Al3 In1 N5 Sc1 [R3m, No. 160] (+2.4% uniaxial strain parallel to [0001]) was studied in HSE, where its computed bandgap energy equals 2.51 eV.
Ga1 Se1 Zr1 [P4/nmm, No. 129] was studied in HSE, where its computed bandgap energy equals 0.00 eV.
YHBrI [P63mc] (+2% uniaxial strain along [0001], other dimensions held) was studied in RS-DDH, where its computed bandgap energy equals 4.63 eV.
Within HSE, Ir2Te [P63/mmc] is found to have a computed bandgap energy of 0.00 eV.
Within GGA-PBEsol, AgGe2P3 [Cm] is found to have a computed bandgap energy of 0.00 eV.
Ag1 Cu1 In2 Ni2 [P3m1, No. 156] (ε_biax = -1% in the (112̄0) plane) was studied in AM05, where its computed bandgap energy equals 0.00 eV.
Within HISS, B1 yttrium(III) nitride (-1.5% uniaxial strain parallel to [001]) is found to have a computed bandgap energy of 1.52 eV. Measurements on unstrained YN (Fm-3m) find a band gap of 1.5 eV.
As1 La1 Ti1 [P4/nmm, No. 129] was studied in HSEsol, where its computed bandgap energy equals 0.00 eV.
Ga1 In1 Sc4 [Amm2, No. 38] was studied in HSE, where its computed bandgap energy equals 0.00 eV.
Ba3 O7 Sr4 [Immm, No. 71] was studied in HSE, where its computed bandgap energy equals 3.85 eV.
Within HSE, Cs2AuF [R-3m] is found to have a computed bandgap energy of 2.92 eV.
Within vdW-DF-cx, Au1 Cu1 Hf1 Ti1 [P4mm, No. 99] is found to have a computed bandgap energy of 0.00 eV.